Simulation summary

MACE-MPA-0+D3(BJ) (machine-learned potential) run on ordered SrHf0.25Zr0.75O3 in P4/m finished: energy relative to the composition-weighted average of SrHfO3 and SrZrO3 in their I4/mcm forms = 0.794 meV atom⁻¹
DFT-PBE run on ordered SrHf0.75Zr0.25O3 in P4/m finished: energy relative to the composition-weighted average of SrHfO3 and SrZrO3 in their I4/mcm forms = 0.116 meV atom⁻¹
DFT-PBEsol run on Sr2HfZrO6 in I4/m finished: energy relative to the composition-weighted average of SrHfO3 and SrZrO3 in their I4/mcm forms = 0.154 meV atom⁻¹